Formula  Space group  System  Method  Remark  Result  experiment
In3P2Sb  Imm2  (010) surface, 6.4 Å film  rSCAN  doubtful: it includes the strain energy of another functional's geometry  surface energy per unit area 0.7 J m-2  -
NaPb  P4/mmm  (110) surface, 4.8 Å film  PBE  -  E_vac − EF 3.3 eV  -
BiAsFeAlO6  R3  -  LAK  -  net magnetic moment μ 0.5 Bohr magnetons per atom  -
niobium(IV) carbide  -  (001) thin film, ~11 Å thick, outermost Nb replaced by Ta  PBE  -  mean NN distance 2.178 Å; thickness t measured between outermost atomic centres 9.105 Å; dNN between a substituted site and the rest of the film 2.094 Å  -
delta-tungsten mononitride  -  neutral vacant W site, W-rich limit, 36-atom supercell  PBE  -  defect formation enthalpy ΔHf -3.1 eV  -
Ti3Nb2CN4  Cm  neutral vacant N site (site 3 of 4), 30-site supercell, all Δμ = 0 relative to the elemental phases  PET-OMat-S (machine-learned potential)  -  defect formation enthalpy ΔHf 2.3 eV  -
HfTiV2O8  Cmm2  neutral V vacancy (site 2 of 2), 24-atom cell  PBEsol  doubtful  total spin moment ms of the cell 0.985 Bohr magnetons  -
Nb3CN2  P-6m2  neutral vacant C site, supercell of 24 atoms  PBEsol  -  density of states within about 0.4 eV of the Fermi energy 0.336 states/eV per atom  -
ordered Hf0.5Zr0.5SSe  Cm  nanosheet, 2 monolayers  LDA  doubtful  ionisation energy 6.1 eV  -
Mo2Se3Te  P-3m1  Br substituting for Te, 1 in 6  PBE+D3(BJ)  -  unit-cell parameter a 3.320 Å; c 25.95 Å; mean distance between the dopant and its 3 nearest neighbours 2.611 Å; volumetric strain based on volume per atom -0.716 %  -
Sn2GeSiO8  I-4  -  LDA  -  calculated maximum gap around the Fermi energy 1.413 eV; calculated E_LUMO − E_HOMO 1.413 eV  -
InGa5P5As  P3m1  Ti substitutional on Ga (site 4 of 5), doped with 20% titanium  PBEsol  -  total spin moment ms of the cell 0.999 Bohr magnetons; highest spin magnetic moment among all atomic sites 0.738 Bohr magnetons  -
ordered Sc0.6In0.4N  C2/m  -  PBEsol  doubtful  mh* (harmonic average over directions) 0.508 m_e  -
Zn3Ge  I4/mmm  (1 0 0)-oriented surface, 4.0 Å thin film  PBE  -  mean NN distance 2.766 Å; film thickness (nucleus to nucleus) 2.116 Å; shortest interatomic distance 2.753 Å  -
cristobalite silicon dioxide  P4_12_12  (0 0 1)-oriented surface, 7.1 Å thin film  PBEsol  -  ionisation energy 7.8 eV  SiO2 (amorphous): ionisation energy 9.4 eV
HfSnSSe3  P3m1  N substitutional on S, 1/4 substitution  PBE+D3(BJ)  -  calculated E_LUMO − E_HOMO 0.000 eV  -